Task: estimate the r2SCAN result for interstitial Ar in Zn4SeS3 in P-43m (an ordered alloy).
Answer: nearest-neighbour Ar–Zn distance, charge state +2 2.65 angstrom and nearest-neighbour Ar–Zn distance, charge state 0 2.43 angstrom